Computed values

| crystal | symmetry | functional | remark | result |
|---|---|---|---|---|
| Ca2Sn3O8 | C2/m | r2SCANh | - | volume 13.7 Å³/atom |
| (111) Ba2Cu2O3 surface | C2/m | DFT-r2SCAN | - | surface energy 0.39 J/m2 |
| Sn4As3 | R-3m | r2SCAN+rVV10 | - | net magnetic moment 0.00 μB/atom |
| MgRhSb | F-43m | DFT-r2SCAN | - | volume 19.9 Å³/atom |
| GaCrSe3 | Pnma | DFT-r2SCAN | - | largest atomic moment 2.94 μB; magnetisation 0.00 T; lead of parallel spins over the best other order -3 meV per magnetic atom |
| anti-Ruddlesden–Popper Ca4Bi2O | - | r2SCAN+rVV10 | without LO-TO splitting | highest zone-center phonon frequency 328 cm-1 |
| ZrBe13 | Fm-3c | DFT-r2SCAN | - | formation energy -0.21 eV/atom |
| Mn6Ni16Si7 G-phase | - | DFT-r2SCAN | - | largest atomic moment 3.91 μB; magnetisation 0.00 T; size of the spin polarisation at Fermi level 0.00 %; lead of parallel spins over the best other order -36 meV per magnetic atom |
| AgCuS3 | C2/c | DFT-r2SCAN | - | volume 19.6 Å³/atom |
| Pd5Ge | C2/m | r2SCAN+rVV10 | - | formation energy -0.32 eV/atom |
| (11-23) ErBiO3 surface | R3c | DFT-r2SCAN | perhaps lowered by a distortion | surface energy 0.99 J/m2 |
| Sc2ZrN3 | I4/mmm | DFT-r2SCAN | - | share of the positive part of the expansion at 300 K that modes with a negative Grüneisen parameter cancel, by r2SCAN 0.00 %; mean linear thermal expansion at 300 K in the full quasi-harmonic approximation by r2SCAN 7.0 10⁻⁶/K; thermal pressure coefficient from 300 to 1000 K by r2SCAN 5.51 MPa/K |
| Mg2SnSiN4 | I-4 | HSE06 with spin-orbit coupling, on the junction's k-mesh | - | calculated band gap of the junction's crystal, with spin-orbit coupling 3.42 eV |
| LiPbInO4 | Imma | DFT-r2SCAN | - | lattice thermal conductivity along a at 300 K by the Boltzmann equation in r2SCAN 7.98 W/(m K); lattice thermal conductivity along b at 300 K by the Boltzmann equation in r2SCAN 8.22 W/(m K); lattice thermal conductivity along c at 300 K by the Boltzmann equation in r2SCAN 7.47 W/(m K); free path beyond which half of the heat is carried at 300 K by the Boltzmann equation in r2SCAN 27.0 nm; mean lattice thermal conductivity with one isotope of each element at 300 K by the Boltzmann equation in r2SCAN 7.91 W/(m K); share of the heat-carrying phonons' scattering that is by four-phonon collisions at 300 K by the Boltzmann equation in r2SCAN 9.4 % |
| (12-32) Sr4IrO6 surface | R-3c | DFT-r2SCAN | - | surface energy 1.13 J/m2 |
| Ca3MgTe4 | Cmmm | r2SCAN+rVV10 | - | shear modulus 28 GPa; Young's modulus 69 GPa |